Computed values

the aqueous cleavage of the Si-O bond of Si(OH)2F-OSiH3 (a cluster model of SiO2) by acid hydrolysis with H3O⁺, 2 further explicit waters, etchant at 1 mol/L, associative path by DLPNO-CCSD(T)/CBS//B3LYP-D4 plus ωB97M-V/SMD solvation (remark: this method missed its lab check; probably too high, as the hydronium must stay beside the bond) -> Gibbs energy of activation at 25 °C taken as the largest increase from the reactants or any preceding minimum 83.1 kJ/mol, log10 of the Eyring rate constant per bond (s⁻¹) at 25 °C and 1 M etchant -1.8